Simulation summary

Formula; Space group; Method; Crystallographic density Dx [g/cm3]; Cohesive energy Ec [eV atom⁻¹]
KZnInTe3; Cc; r2SCAN; 4.39; 2.62